Calculated properties

crystal & system & functional & remark & direct MPE hole capture cross section at room temperature (initial charge -2) [cm²] \\
\hline
baddeleyite-type HfO2 & substitutional cadmium on the hafnium site, total magnetization (μB): 1 for q = -1, 0 for q = -2 & HISS + one-dimensional multiphonon theory with HSE06 coupling & one charge is never the lowest (negative U); the host also self-traps holes; from an extrapolated curve; other routes probably dominate; such values missed their lab check badly, and real capture can be far faster & 9.8e-16 \\